First-principles data

Q: What does r2SCAN+D4 give for AlSiSe (space group R-3m)?
A: The mean atomic volume is 23.5 Å^3/atom.

Q: What does DFT (r2SCAN) give for Zr<sub>4</sub>CuAl (space group I422)?
A: The root mean square Fermi velocity is 2.45 10⁵ m/s, the plasma frequency along the a axis is 2.12 eV, the b-axis plasma frequency is 2.12 eV and the plasma frequency along the c axis is 2.41 eV.

Q: What does hybrid DFT (HSE06) give for PbSb2O6-type CaSb2O6 (space group P-31m)?
A: The highest zone-centre vibrational wavenumber from HSE06, excluding the LO shift is 682 cm-1, the absolute Raman efficiency of the dominant line above 50 cm⁻¹ at the HSE06 level is 217.7 10⁻⁹ per cm and steradian, the HSE06 Raman efficiency summed over all non-longitudinal modes above 50 cm⁻¹ is 265.1 10⁻⁹ per cm and steradian, the integrated intensity of the strongest Raman mode normalized to the total spectral area, calculated with HSE06 is 82 % and the frequency of the highest-intensity Raman-active mode at the HSE06 level is 678 cm-1.

Q: What does phonons alone in r2SCAN, at 300 K give for ScMoB<sub>4</sub> (space group Immm)?
A: The conduction-electron mean free path at room temperature calculated with r2SCAN plus any correction for spin-orbit interaction is 7.1 nm and the ρ<sub>ph</sub>(300 K) is 15.33 μΩ·cm.

Task: estimate the DFT (r2SCAN) result for SrSi2 (space group P-3m1).
Answer: spin polarization of the current (negative for minority spin) 0.00 %, minimum plasma energy ħω_p over all directions 2.46 eV, largest principal value of the plasma frequency tensor 3.22 eV, resistivity–mean free path product 38.8 10⁻¹⁶ Ω m², ρλ along the best axis 33.7 10⁻¹⁶ Ω m² and worst-axis ρλ product 55.9 10⁻¹⁶ Ω m²

Task: estimate the DFT (r2SCAN) result for ZrSi<sub>2</sub> (space group Fddd).
Answer: spin polarization of the current (negative for minority spin) 0.00 %, minimum plasma energy ħω_p over all directions 5.29 eV, largest principal value of the plasma frequency tensor 5.87 eV, resistivity–mean free path product 13.1 10⁻¹⁶ Ω m², ρλ along the best axis 11.3 10⁻¹⁶ Ω m² and worst-axis ρλ product 15.2 10⁻¹⁶ Ω m²

Q: What does DFT (r2SCAN) give for CoTa<sub>6</sub>C<sub>3</sub>S<sub>6</sub> (space group C2/m)?
A: The magnetic moment is 0.00 Bohr magnetons per atom.

Task: estimate the isotropic Eliashberg theory in r2SCAN result for MoZn<sub>3</sub> (space group Pm-3m).
Answer: isotropic Eliashberg T<sub>c</sub> 0.0 K

Q: What does G0W0 from HSE06 with spin-orbit coupling give for AlGeTe<sub>3</sub> (space group R-3) (start: HSE06)?
A: The energy margin of the class assignment at the G0W0 level is 1.86 eV and the E<sub>inv</sub> (G0W0, negative for inverted bands) is 1.86 eV.

Task: estimate the a calculation of effective masses (r2SCAN on HSE06's structure, without spin-orbit coupling) result for rutile-type ZrO2 (space group P42/mnm).
Answer: energy of the lowest opposite-spin conduction state above the conduction band minimum 0.00 eV, splitting between the lowest and next conduction bands at the conduction band minimum 0.00 eV, minimum VB1–VB2 splitting over states near the VBM 0.52 eV, smallest principal effective mass of holes 1.88 m_0, effective hole mass m<sub>h</sub>* along the direction of largest mass 2.09 m_0 and abs(E<sub>v</sub>↑ − E<sub>v</sub>↓) 0.00 eV

Task: estimate the r2SCAN, for the best-conducting or the mean polarisation result for Ti<sub>2</sub>GeSi<sub>3</sub> (space group C222<sub>1</sub>) (remark: above a zero of ε1 at 1.10 eV that is too damped to count).
Answer: lowest plasmon energy for the most conductive or the average polarisation 19.06 eV

Task: estimate the DFT (r2SCAN) result for pyrochlore Tb<sub>2</sub>Ge<sub>2</sub>O<sub>7</sub>.
Answer: shear modulus G 124 GPa and Young's modulus 312 GPa